formula, space group, system, functional, remark, result
tetragonal Mg3Zn2Se5, I-4m2, +3% axial strain in the [110] direction, hybrid DFT (HSE06), -, calculated minimum direct energy gap 2.906 eV
tetragonal Sc3CoRuNi, I4/mmm, -, hybrid DFT (HSE06), "doubtful: a missing or small moment may come from starting with too little spin, or none", electronic density of states near the Fermi level (within about 0.4 eV) 0.277 states/eV per atom; maximum phonon frequency at Γ (simulation cell) 324.6 1/cm
trigonal NbMoSeTe3, P3m1, -, r²SCAN+rVV10, -, min. optical phonon freq. at Γ (imag. as negative) 21.82 1/cm
PbBiF5, C2/c, -, PBEsol+D3(BJ), -, calculated bandgap energy 3.36 eV
TaWCN, P-6m2, -, SevenNet-0 (machine-learned potential), -, formation energy per atom -0.34 eV per atom
cubic AlB3N4, P-43m, -, DFT (PBEsol), -, density 3.439 g cm⁻³; ⟨dNN⟩ 1.637 Å; lattice parameter a 3.820 Å; average Al-site bond length (4 nearest neighbors) 1.778 Å
rhombohedral Zn5Se2Te3, R3m, -, DFT (PBEsol), doubtful, "c-axis lattice thermal conductivity at room temperature 7.791 W/m·K; relative permittivity εr (electronic contribution, averaged over directions) 8.689; directionally averaged long-wavelength refractive index 2.948"
monoclinic InGaAlP3, Cm, at the lattice parameters of InGaAlAs3, hybrid DFT (HSE06), -, calculated minimum direct energy gap 1.716 eV
tetragonal GeSi5C6, P-4m2, at the lattice parameters of SnSi5C6, M11, -, calculated bandgap energy 6.83 eV
monoclinic SnPtS2Te2, P2/m, -, rVV10, doubtful: it relaxed to a cell whose proportions differ from the given one's by over 8%; without LO-TO splitting, maximum zone-center phonon frequency (no LO-TO splitting) 278 1/cm
cubic TaN, Pm-3m, at the lattice parameters of WN, DFT (PBEsol), doubtful, EPC constant λ 3.188; electron mean free path at room temperature 1.228 nm
monoclinic Fe2Al3Ga, C2, +1% equibiaxial strain in (001), DFT (r2SCAN), without LO-TO splitting, maximum zone-center phonon frequency (no LO-TO splitting) 489 1/cm